crystal	space group	method	remark	energy of mixing from La2PtCu3 and La2PtAg3 in the Pmm2 structure [meV/atom]
La4Pt2Cu5Ag	Fmm2	BEEF-vdW	doubtful: the cell and its end members may not have kept one structure	2.954